monoclinic (P21/c) Hf0.5Zr0.5O2 with Y on 6.25% of the cation sites and W on 3.12% of the cation sites, stress-free, one quasi-random Zr15Hf14Y2WO64 cell by r2SCAN+rVV10 → average Born effective charge of Y 3.97 e, average Born effective charge of Hf 5.21 e, average Born effective charge of Zr 5.27 e, average Born effective charge of W 6.67 e, average Born effective charge of O -2.60 e